Simulation summary

* hexagonal tantalum diboride: BLYP calculated band gap 0.0 eV [observed: band gap 0 eV (metallic, no gap)]